When La6Ru2Pd [C2/m] is calculated with r2SCAN, the abs. cross section per particle volume (small sphere in water, 400–700 nm) is 15 μm²/μm³ and the abs. cross section per particle volume (small sphere in water, 700–1350 nm) is 6.6 μm²/μm³. We ran r2SCAN on intermetallic Rh2NbIn [P4/mmm] and found that its abs. cross section per particle volume (small sphere in water, 400–700 nm) is 13 μm²/μm³ and its abs. cross section per particle volume (small sphere in water, 700–1350 nm) is 4.3 μm²/μm³. When ZrNiPdAl5 [I4mm] is calculated with r2SCAN, the abs. cross section per particle volume (small sphere in water, 400–700 nm) is 12 μm²/μm³ and the abs. cross section per particle volume (small sphere in water, 700–1350 nm) is 4.4 μm²/μm³. We ran r2SCAN on intermetallic La2Pd4Zn5 [Fmmm] and found that its abs. cross section per particle volume (small sphere in water, 400–700 nm) is 21 μm²/μm³ and its abs. cross section per particle volume (small sphere in water, 700–1350 nm) is 5.1 μm²/μm³. We ran r2SCAN on ScCuAl [Imma] and found that its abs. cross section per particle volume (small sphere in water, 400–700 nm) is 24 μm²/μm³ and its abs. cross section per particle volume (small sphere in water, 700–1350 nm) is 5.4 μm²/μm³. We ran r2SCAN on the strontium nickel aluminum silicide SrNiAl4Si2 [P4/mmm] and found that its abs. cross section per particle volume (small sphere in water, 400–700 nm) is 8.9 μm²/μm³ and its abs. cross section per particle volume (small sphere in water, 700–1350 nm) is 4.5 μm²/μm³. We ran r2SCAN+rVV10 on the calcium lanthanum telluride CaLa2Te3 [Immm] and found that its abs. cross section per particle volume (small sphere in water, 400–700 nm) is 11 μm²/μm³ and its abs. cross section per particle volume (small sphere in water, 700–1350 nm) is 23 μm²/μm³. When RuRhGaSn [F-43m] is calculated with r2SCAN, the abs. cross section per particle volume (small sphere in water, 400–700 nm) is 16 μm²/μm³ and the abs. cross section per particle volume (small sphere in water, 700–1350 nm) is 6.1 μm²/μm³. When intermetallic VPd3 [P63/mmc] is calculated with r2SCAN, the abs. cross section per particle volume (small sphere in water, 400–700 nm) is 11 μm²/μm³ and the abs. cross section per particle volume (small sphere in water, 700–1350 nm) is 3.8 μm²/μm³. We ran r2SCAN on Sr2Pt4CuAs3 [P-4m2] and found that its abs. cross section per particle volume (small sphere in water, 400–700 nm) is 20 μm²/μm³ and its abs. cross section per particle volume (small sphere in water, 700–1350 nm) is 8.6 μm²/μm³. When Mg4Rh7Ge6 [Im-3m] is calculated with r2SCAN, the abs. cross section per particle volume (small sphere in water, 400–700 nm) is 14 μm²/μm³ and the abs. cross section per particle volume (small sphere in water, 700–1350 nm) is 5.9 μm²/μm³. We ran r2SCAN on intermetallic LaMg6In4 [P-6m2] and found that its abs. cross section per particle volume (small sphere in water, 400–700 nm) is 11 μm²/μm³ and its abs. cross section per particle volume (small sphere in water, 700–1350 nm) is 3.1 μm²/μm³.